{"formula": "GaP", "sg": "F-43m", "case": "coherent twin boundary on (111), a rotation twin, with 2×10²⁰ free holes per cm³", "xc": "PBEsol on r²SCAN geometries", "remark": "not checked against measurements", "fault energy per unit area [mJ/m²]": 16.0}
{"formula": "silicon carbide (SiC)", "sg": "F4̄3m, cubic", "case": "APB on (110), offset in-plane from the ideal structure, free-hole density nh = 2×10²⁰/cm³", "xc": "PBEsol on r²SCAN geometries", "remark": "not checked against measurements", "fault energy per unit area [mJ/m²]": 1938}
{"formula": "(0001) I2 stacking fault in random hcp Ru₀.₈₃₃Pt₀.₁₆₇", "case": "local composition same as the bulk alloy (unsegregated)", "xc": "RPBE on r²SCAN geometries", "remark": "the same calculation in r2SCAN missed its lab check", "γSF [mJ/m²]": 298}
{"formula": "ruthenium monosilicide (RuSi)", "sg": "Pm3̄m, cubic", "case": "APB on (112), R = 1/2[111̄], after in-plane sliding away from the ideal structure", "xc": "RPBE on r²SCAN geometries", "remark": "the same calculation in r2SCAN missed its lab check", "fault energy per unit area [mJ/m²]": 856}
{"formula": "indium(III) arsenide (InAs)", "sg": "F4̄3m, cubic", "case": "APB on (110), laterally shifted from the ideal geometry, 3% out-of-plane compression, constant-stress work term included", "xc": "PBEsol on r²SCAN geometries", "remark": "not checked against measurements", "fault energy per unit area [mJ/m²]": 373}
{"formula": "Rh", "sg": "Fm-3m", "case": "extrinsic stacking fault on (111)", "xc": "PBEsol on r²SCAN geometries", "remark": "not checked against measurements", "fault energy per unit area [mJ/m²]": 215}
{"formula": "aluminum (Al)", "sg": "Fm3̄m, cubic", "case": "(111) extrinsic stacking fault", "xc": "PBEsol on r²SCAN geometries", "remark": "not checked against measurements", "fault energy per unit area [mJ/m²]": 120}
{"formula": "cadmium metal (Cd)", "sg": "P6₃/mmc, hexagonal", "case": "(101̄1) coherent twin boundary, with an in-plane translation away from the ideal structure", "xc": "LDA on r²SCAN geometries", "remark": "not checked against measurements; the crystal is soft or unstable, so it depends on the cell's height", "fault energy per unit area [mJ/m²]": 122}